DFT results

Q: What does PBEsol+SOC give for ordered In₀.₂₅Ga₀.₅Al₀.₂₅P (space group P3m1, no. 156) (remark: doubtful: it includes the strain energy of another functional's geometry)?
A: The formation enthalpy is -0.4 eV atom⁻¹.

Task: estimate the GGA-PBEsol result for Mg₃Cu₂Tl (space group P4/mmm, no. 123).
Answer: formation enthalpy -0.1 eV atom⁻¹

Task: estimate the GGA-PBEsol result for Ti₃W₃Ge₂Si (space group P-62m, no. 189).
Answer: formation enthalpy -0.4 eV atom⁻¹

Q: What does PET-OMat-S (machine-learned potential) give for ordered Ga₀.₄Al₀.₆As₀.₈P₀.₂ (space group R3m, no. 160)?
A: The formation enthalpy is -0.4 eV atom⁻¹.

Task: estimate the GGA-PBEsol result for Rb3KO2 (space group P-4m2).
Answer: formation enthalpy -1.0 eV atom⁻¹

Q: What does r²SCAN give for Nb₂W₃Cr₄ (space group P-3m1, no. 164)?
A: The formation enthalpy is 0.1 eV atom⁻¹.

Q: What does LDA give for HgZn2S2Te (space group P3m1)?
A: The formation enthalpy is -0.5 eV atom⁻¹.

Task: estimate the LDA result for Ga2S2Te (space group I41md).
Answer: formation enthalpy -0.6 eV atom⁻¹